At the PBEsol level, Pt substituting for Ir in TaMnIr2 (space group P4/mmm) (1 in 16) (remark: doubtful: it relaxed to a cell whose proportions differ from the given one's by over 8%) shows a density of states within about 0.4 eV of the Fermi level of 0.727 states/eV per atom, a spin polarisation near the Fermi level of -28.22 %, a net spin moment of the cell of 13.95 μB and a largest spin moment on one atom of 2.147 μB.
At the N12-SX level, a neutral O self-interstitial in NiNaAsO4 (space group P-1, No. 2) (calculated in a cell of 42 atoms) shows a calculated widest gap near the Fermi level of 4.069 eV, a calculated gap between filled and empty levels of 4.069 eV, a net spin moment of the cell of 12 μB and a largest spin moment on one atom of 1.726 μB.
At the LDA level, a Ru-on-Al substitution in tialite (aluminium titanate) (1/12 substitution) (remark: doubtful: it includes the strain energy of another functional's geometry) shows a substitution energy of 7.10 eV.
According to r2SCAN, ZrInAl2 (space group I-4m2) has a lattice constant a of 4.034 Å and a lattice constant c of 9.328 Å.